Calculated properties

Formula & Symmetry & Method & Remark & Highest-frequency Γ mode without LO–TO splitting [cm-1] \\
\hline
Fe7Pt & Cmmm & EAM (force field) & without LO-TO splitting & 326 \\